Simulation summary

crystal	system	method	remark	result
amorphous InGaZnO4 (a-InGaZnO4)	Zn atom (neighbours O at 1.86, 1.97, 2.01 and 2.06 Å; H at 1.85 Å; nearest metal Zn at 2.81 Å; 1.85 Å from the defect) at interstitial H (charge 0; as H on metal; nearest metals Zn at 1.9 Å, In at 2.7 Å, Ga at 2.9 Å, Ga at 3.2 Å and In at 3.2 Å)	HSE06 on r²SCAN geometries	a learned potential made the glass; the structure isn't a minimum in HSE06; this form is never the stable one in HSE06	s-projected atomic spin population (PAW sphere) -0.012 electrons; p component of the local spin magnetization in the PAW sphere 0.003 electrons; d-orbital spin population in the atom's PAW sphere 0.054 electrons
amorphous mixed oxide of indium, gallium and zinc in the atomic proportions 2:1:1	Ga atom (neighbours O at 1.86, 1.87, 1.96 and 2.08 Å; H at 1.70 Å; nearest metal In at 3.08 Å; 1.7 Å from the defect) at an O vacancy holding two H (charge +1; as two H on metals; the missing O was bonded to 1 In, 1 Ga and 1 Zn; nearest metals Zn at 1.7 Å, Ga at 2.0 Å, In at 2.3 Å, Ga at 2.8 Å and Zn at 3.6 Å)	HSE06 on r²SCAN geometries	a learned potential made the glass; the structure isn't a minimum in HSE06; this form is never the stable one in HSE06	s-projected atomic spin population (PAW sphere) 0.012 electrons; p component of the local spin magnetization in the PAW sphere 0.029 electrons; d-orbital spin population in the atom's PAW sphere 0.014 electrons
amorphous Ga2O3 (a-Ga2O3)	Ga atom (neighbours O at 1.83, 1.86, 1.86 and 1.87 Å; nearest metal Ga at 3.05 Å; 4.07 Å from the defect) at an O vacancy (charge +1; the missing O was bonded to 3 Ga; nearest metals Ga at 1.7 Å, Ga at 1.9 Å, Ga at 2.4 Å, Ga at 3.3 Å and Ga at 3.6 Å)	r²SCAN	a learned potential made the glass; this form is never the stable one in HSE06	s-projected atomic spin population (PAW sphere) 0.005 electrons; p component of the local spin magnetization in the PAW sphere 0.004 electrons; d-orbital spin population in the atom's PAW sphere 0.001 electrons
amorphous indium-gallium oxide (1:5 In:Ga)	Ga atom (neighbours O at 1.88, 1.89, 1.97 and 2.02 Å; H at 1.68 Å; nearest metal Ga at 2.96 Å; 1.68 Å from the defect) at an O vacancy holding two H (charge +1; as two H on metals; the missing O was bonded to 1 In and 3 Ga; nearest metals Ga at 2.1 Å, Ga at 2.3 Å, In at 2.3 Å, Ga at 2.9 Å and In at 3.6 Å)	r²SCAN	a learned potential made the glass; the structure isn't a minimum in HSE06; this form is never the stable one in HSE06	s-projected atomic spin population (PAW sphere) 0.001 electrons; p component of the local spin magnetization in the PAW sphere 0.002 electrons; d-orbital spin population in the atom's PAW sphere 0.000 electrons
amorphous In-Ga-Zn oxide (In:Ga:Zn = 1:3:2)	In atom (neighbours O at 2.09, 2.10, 2.16, 2.19 and 2.23 Å; nearest metal Ga at 3.16 Å; 2.49 Å from the defect) at an O vacancy (charge +1; the missing O was bonded to 3 In and 1 Ga; nearest metals Ga at 1.8 Å, In at 2.4 Å, In at 2.5 Å, In at 2.6 Å and Zn at 3.0 Å)	r²SCAN	a learned potential made the glass; this form is never the stable one in HSE06	s-projected atomic spin population (PAW sphere) 0.003 electrons; p component of the local spin magnetization in the PAW sphere 0.001 electrons; d-orbital spin population in the atom's PAW sphere 0.002 electrons
amorphous mixed oxide of indium, gallium and zinc in the atomic proportions 3:1:1	O atom (neighbours Zn at 1.95 Å (which has 4 O), In at 2.14 Å (5 O), In at 2.17 Å (5 O), In at 2.33 Å (6 O); 2.84 Å from the defect) at an O vacancy (charge +1; the missing O was bonded to 3 In and 1 Zn; nearest metals In at 2.1 Å, In at 2.3 Å, Zn at 2.6 Å, In at 2.7 Å and Zn at 2.9 Å)	HSE06 on r²SCAN geometries	a learned potential made the glass; it may ionize in a larger cell; this form is never the stable one in HSE06	s-projected atomic spin population (PAW sphere) 0.014 electrons; p component of the local spin magnetization in the PAW sphere 0.041 electrons
amorphous mixed oxide of indium, gallium and zinc in the atomic proportions 2:3:1	Ga atom (neighbours O at 1.88, 1.88 and 1.88 Å; nearest metal Ga at 3.01 Å; 2.19 Å from the defect) with the most spin in its sphere at an O vacancy (charge +1; the missing O was bonded to 2 Ga and 1 Zn; nearest metals Ga at 1.8 Å, Zn at 2.1 Å, Ga at 2.2 Å, Zn at 2.8 Å and Ga at 3.2 Å)	HSE06 on r²SCAN geometries	a learned potential made the glass; it may ionize in a larger cell; this form is never the stable one in HSE06	s-projected atomic spin population (PAW sphere) 0.144 electrons; p component of the local spin magnetization in the PAW sphere 0.097 electrons; d-orbital spin population in the atom's PAW sphere 0.008 electrons
amorphous mixed oxide of indium, gallium and zinc in the atomic proportions 1:3:6	Zn atom (neighbours O at 1.94, 1.94 and 1.97 Å; nearest metal Ga at 2.62 Å; 5.56 Å from the defect) at an O vacancy holding one H (charge 0; as H on metal; the missing O was bonded to 2 Ga and 2 Zn; nearest metals Zn at 1.8 Å, Zn at 2.2 Å, Ga at 2.7 Å, Ga at 3.1 Å and Ga at 3.4 Å)	LAK on r²SCAN geometries	a learned potential made the glass; this form is never the stable one in HSE06	s-projected atomic spin population (PAW sphere) 0.027 electrons; p component of the local spin magnetization in the PAW sphere 0.031 electrons; d-orbital spin population in the atom's PAW sphere 0.024 electrons
amorphous Ga-Zn oxide (Ga:Zn = 2:1)	O atom (neighbours Ga at 1.85 Å (which has 4 O), Ga at 1.89 Å (4 O), Ga at 1.89 Å (3 O); 3.06 Å from the defect) at an O vacancy holding one H (charge 0; as H on metal; the missing O was bonded to 3 Ga; nearest metals Ga at 1.6 Å, Ga at 2.1 Å, Ga at 2.1 Å, Zn at 3.4 Å and Ga at 3.5 Å)	r²SCAN	a learned potential made the glass; this form is never the stable one in HSE06	s-projected atomic spin population (PAW sphere) 0.008 electrons; p component of the local spin magnetization in the PAW sphere 0.042 electrons
amorphous In-Ga-Zn oxide (In:Ga:Zn = 5:1:6)	Zn atom (neighbours O at 1.98, 2.02 and 2.05 Å; H at 1.89 Å; nearest metal Zn at 2.82 Å; 1.89 Å from the defect) at an O vacancy holding two H (charge +1; as two H on metals; the missing O was bonded to 4 Zn; nearest metals Zn at 1.8 Å, Zn at 1.9 Å, Zn at 1.9 Å, Zn at 2.1 Å and Ga at 3.5 Å)	LAK on r²SCAN geometries	a learned potential made the glass; the structure isn't a minimum in HSE06; this form is never the stable one in HSE06	s-projected atomic spin population (PAW sphere) -0.002 electrons; p component of the local spin magnetization in the PAW sphere 0.009 electrons; d-orbital spin population in the atom's PAW sphere 0.017 electrons
amorphous indium-zinc oxide (1:3 In:Zn)	In atom (neighbours O at 2.12, 2.13, 2.21, 2.24 and 2.25 Å; nearest metal Zn at 2.90 Å; 4.15 Å from the defect) at an O vacancy (charge +1; the missing O was bonded to 1 In and 3 Zn; nearest metals Zn at 1.8 Å, Zn at 2.0 Å, Zn at 2.4 Å, In at 2.6 Å and Zn at 3.1 Å)	LAK on r²SCAN geometries	a learned potential made the glass; it may ionize in a larger cell; this form is never the stable one in HSE06	s-projected atomic spin population (PAW sphere) 0.002 electrons; p component of the local spin magnetization in the PAW sphere 0.001 electrons; d-orbital spin population in the atom's PAW sphere 0.000 electrons
amorphous Ga-Zn oxide (Ga:Zn = 1:5)	Zn atom (neighbours O at 1.88, 1.92, 1.99 and 2.20 Å; nearest metal Zn at 2.62 Å; 4.67 Å from the defect) at an O vacancy (charge +1; the missing O was bonded to 5 Zn; nearest metals Zn at 2.2 Å, Zn at 2.2 Å, Zn at 2.3 Å, Zn at 2.4 Å and Zn at 2.7 Å)	HSE06 on r²SCAN geometries	a learned potential made the glass; it may ionize in a larger cell; this form is never the stable one in HSE06	s-projected atomic spin population (PAW sphere) 0.003 electrons; p component of the local spin magnetization in the PAW sphere 0.003 electrons; d-orbital spin population in the atom's PAW sphere 0.002 electrons